Calculated properties

DFT-r2SCAN gives the (02-21) surface of TiWFe4Al2 (R3m) an E_surf of 2.33 J m-2. DFT-r2SCAN predicts that the tetragonal Mo₅Si₃ (111) surface (No. 140) has an E_surf of 2.60 J m-2. DFT-r2SCAN predicts that the (10-13) surface of Mg2CdS3 (P-3m1) has an E_surf of 0.53 J m-2. DFT-r2SCAN gives the (112) surface of SrLaMgTaO6 (P21) an E_surf of 1.35 J m-2. DFT-r2SCAN predicts that the rhombohedral Zr₂W₃Re (101̄1) surface (No. 166) has an E_surf of 3.23 J m-2. DFT-r2SCAN predicts that the orthorhombic Fe₅AlB₄ (121) surface (No. 47) has an E_surf of 2.52 J m-2. DFT-r2SCAN predicts that the (001) surface of TaAgAl (P4/nmm) has an E_surf of 0.89 J m-2. DFT-r2SCAN predicts that the tetragonal PbY₂O₂ (103) surface (No. 139) has an E_surf of 0.80 J m-2. DFT-r2SCAN gives the tetragonal Ti₂CN (001) surface (No. 123) an E_surf of 1.58 J m-2. DFT-r2SCAN predicts that the (102) surface of Be2GaGeSiN5 (P21) (remark: may be polar) has an E_surf of 1.90 J m-2. DFT-PBEsol predicts that the orthorhombic VSeS (101) surface (No. 74) has an E_surf of 0.40 J m-2. DFT-r2SCAN gives the hexagonal NiIr₃ (0001) surface (No. 194) an E_surf of 2.26 J m-2. r²SCAN+rVV10 predicts that the (100) surface of LiAlSiTe2Se2 (C2) has an E_surf of 0.53 J m-2. r²SCAN+rVV10 predicts that the (103) surface of Zn2SiSe4 (I-4) (remark: may be polar) has an E_surf of 0.68 J m-2. DFT-r2SCAN gives the (11-2) surface of W2Se3S (Cm) (remark: may be polar) an E_surf of 0.64 J m-2. DFT-r2SCAN predicts that the trigonal Mn₂Rh₃Bi (101̄3) surface (No. 164) has an E_surf of 1.34 J m-2. DFT-r2SCAN gives the (100) surface of CuAl (P213) an E_surf of 1.07 J m-2. r²SCAN+rVV10 predicts that the (10-1) surface of SbAs3Se6 (P21/m) has an E_surf of 0.28 J m-2. r²SCAN+rVV10 predicts that the rhombohedral NaCdAs₇O₁₈ (112̄0) surface (No. 160) has an E_surf of 1.15 J m-2. DFT-r2SCAN gives the (21-2) surface of Bi23IrO36 (P1) (remark: may be polar) an E_surf of 0.42 J m-2. DFT-r2SCAN gives the hexagonal V₂ReN₃ (0001) surface (No. 187) an E_surf of 1.77 J m-2. DFT-r2SCAN predicts that the tetragonal RbHf₂N₃ (100) surface (No. 139) has an E_surf of 1.24 J m-2. r²SCAN+rVV10 gives the orthorhombic PtSn₃O₈ (031) surface (No. 31) (remark: may be polar) an E_surf of 1.75 J m-2. DFT-r2SCAN gives the triclinic Pb₂TiOF₆ (101̄) surface (No. 1) an E_surf of 0.27 J m-2. DFT-r2SCAN predicts that the trigonal BaLa₂NiS₂ (011̄1) surface (No. 164) (non-spin-polarized) has an E_surf of 0.67 J m-2. r²SCAN+rVV10 gives the (01-12) surface of Ba3UO6 (R-3) an E_surf of 0.78 J m-2. DFT-r2SCAN predicts that the C15 SrIr₂ (311) surface has an E_surf of 1.43 J m-2. DFT-r2SCAN gives the tetragonal HfNiPd (110) surface (No. 129) (non-spin-polarized) an E_surf of 1.65 J m-2. DFT-r2SCAN gives the hexagonal Al₃W₄N₈ (0001) surface (No. 194) an E_surf of 1.78 J m-2. DFT-r2SCAN gives the orthorhombic NbMnCo (013) surface (No. 74) an E_surf of 2.48 J m-2. DFT-r2SCAN gives the monoclinic Zn₄PS₂Br (010) surface (No. 7) an E_surf of 0.30 J m-2. DFT-r2SCAN gives the rhombohedral Zr₆Ru₆OsAl (145̄0) surface (No. 148) an E_surf of 2.40 J m-2.